formula & system & theory & remark & result \\
\hline
the reaction Ru(acac)(CO)* → Ru(acac)* + CO* on Al-terminated RuAl(100) & acac: acetylacetonate & rev-vdW-DF2 & the saddle has no imaginary mode on a rigid slab; the barrier may be too low, as DFT didn't follow the whole path & length of the breaking Ru-C bond in the transition state 3.38 Å; Bader charge on the adsorbate in the transition state (net) -4.34 e; zero-point energy correction to the forward activation energy -0.05 eV \\
reaction Ru(Me-amd)2(CO)2* → Ru(Me-amd)2(CO)* + CO* on Ru(0001) precovered with 5.0 H per nm² & 1.59 nm² cell, Me-amd: N,N'-dimethylacetamidinate & rev-vdW-DF2 & the search may have missed a lower arrangement of the layer & length of the breaking Ru-C bond in the transition state 2.46 Å; magnitude of the imaginary frequency at the transition state in the rigid-slab approximation 125 cm^-1; Bader charge on the adsorbate in the transition state (net) -0.82 e; zero-point energy correction to the forward activation energy 0.00 eV \\
reaction Ru(dmbd)(CO)* → Ru(CO)* + dmbd* on Ru/Si-terminated CsCl-type RuSi(110) & dmbd: 2,3-dimethylbutadiene & rev-vdW-DF2 & - & length of the breaking Ru-C bond in the transition state 2.97 Å; magnitude of the imaginary frequency at the transition state in the rigid-slab approximation 89 cm^-1; Bader charge on the adsorbate in the transition state (net) -0.70 e; zero-point energy correction to the forward activation energy -0.09 eV \\